| Compound | Symmetry | Case | Method | Result |
|---|---|---|---|---|
| SrYO(BO3) | Pnma, orthorhombic | at 300 K | r²SCAN | lattice thermal conductivity along the a axis within a single 100 nm grain 2.2 W/m-K; lattice thermal conductivity along the b axis within a single 100 nm grain 3.8 W/m-K; κ_L ∥ c (within one 100 nm grain) 2.2 W/m-K |
| NiGeS | Pca21, orthorhombic | - | r²SCAN | stiffness coefficient c44 67.6 GPa; stiffness coefficient c55 75.3 GPa; stiffness coefficient c66 69.6 GPa |
| BiOSe | I4/mmm, tetragonal | - | r²SCAN | highest polar longitudinal optical phonon frequency 476 1/cm |
| K3VS4 | Pnma, orthorhombic | - | r2SCAN+rVV10 | 1D u_rms(K) at 0 K 0.068 Å; 1D u_rms(V) at 0 K 0.046 Å; 1D u_rms(S) at 0 K 0.063 Å |
| chalcopyrite MgSiN2 | I-42d | holes | r2SCAN + spin-orbit coupling | thermopower S with 1e+18 carriers/cm³ at 600 K 817 uV/K; thermopower S with 1e+19 carriers/cm³ at 600 K 619 uV/K; thermopower S with 1e+20 carriers/cm³ at 600 K 422 uV/K; thermopower S with 1e+21 carriers/cm³ at 600 K 234 uV/K |
| HoHO | F-43m, cubic | - | r²SCAN | ε(0) 15 |
| AlSe | P63/mmc | at 300 K | r2SCAN+rVV10 | cubic anharmonic force as a percentage of the harmonic force at classical thermal displacements 17; percentage of the inverse lifetime of heat-carrying phonons due to four-phonon collisions 12; coherences' conductivity κ_C as a percentage of total lattice thermal conductivity 0.00 |
| KNaSe | Pnma, orthorhombic | - | r2SCAN+rVV10 | 1D u_rms(K) at 0 K 0.065 Å; 1D u_rms(Na) at 0 K 0.071 Å; 1D u_rms(Se) at 0 K 0.049 Å |